DFT results

Task: estimate the r2SCAN molecular dynamics result for the recoil ejection of Hf(OH) from the surface of amorphous HfO2 bearing 6.7 surface OH per nm² (one trajectory at 0 K in a 1.19 nm² cell, Hf(OH) recoiling as a unit along the outward normal with 14.71 eV, with 6 Hf-O bonds to the surface and Hf 2.22 Å under the highest atom, departing fragment: kicked atoms with clinging ligands, less any broken away) (remark: may be off, as the trajectory didn't conserve energy well; a learned potential made the glass).
Answer: Δz of the departing fragment at 14.8 fs 0.55 angstrom, Δz of the departing fragment at 28.3 fs 1.00 angstrom, Δz of the departing fragment at 46.3 fs 1.53 angstrom, Δz of the departing fragment at 64.3 fs 2.01 angstrom, Δz of the departing fragment at 85.3 fs 2.53 angstrom and Δz of the departing fragment at 112.3 fs 3.02 angstrom